DFT (r2SCAN) run on Zr4PtCu (I422, tetragonal) finished: energy of formation = -0.5 eV/atom